Calculated properties

When Naᵢ in Zr₂Ba₃O₇ [I4/mmm, #139] is calculated with r2SCAN, the volume that one added Na atom takes up is 8.0 Å³ and the change of the cell's net moment with one Na atom added is 0.00 μB.
We ran r2SCAN on Mg₂SeS [R3̄m, #166] and found that its volume is 19.0 Å³ per atom.
We ran PBE0 on KOCN [Ima2, #46] and found that its net magnetic moment is 0.00 μB per atom.
We ran RPBE on a (111) slab of Pt₃CeB [P4mm, #99] and found that its adsorption energy of H by RPBE is -0.34 eV, its adsorption energy of S by RPBE is -1.375 eV and its adsorption energy of H less that of S by RPBE is 1.04 eV.
When substitutional vanadium on the Bi site in orthorhombic Bi₂Se₃ is calculated with the study of a defect (r2SCAN+rVV10, against HSE06's band edges), the defect's formation energy in mid-gap, under the growth that favours it is 1.10 eV and the defect's formation energy in mid-gap on its cheapest site, under the growth that favours it is 1.10 eV.
When SrGeO₃ [P2₁/c, #14] is calculated with r2SCAN, the shear modulus is 32 GPa and the Young's modulus is 83 GPa.
When Ti₃Sb₄O₁₂ [Ccc2, #37] is calculated with HSE06, the computed band gap is 3.64 eV.
When Al₅Sc₃O₁₂ [Ia3̄d, #230] is calculated with HSE06, the computed band gap is 5.88 eV.
We ran r2SCAN on LiSc16Co24Ir7 [C2/m] and found that its bulk modulus is 148 GPa.
When Ruddlesden-Popper Cr₂Sr₃O₇ is calculated with HSE06, the computed band gap is 2.39 eV.
We ran r2SCAN on TlLaTe4 [P4/nbm] and found that its density is 6.59 g/cm³, its energy above competing phases is 5 meV/atom and its cohesive energy is 3.43 eV/atom.
When In2V2O7 [C2/m] is calculated with r2SCAN+U, the computed band gap is 0.56 eV.